{"compound": "amorphous Si71Al24Mg5 oxide", "method": "r²SCAN with HSE06's shift", "remark": "a learned potential made the glass", "calculated Tauc band gap [eV]": 6.628, "n (λ = 633 nm)": 1.510}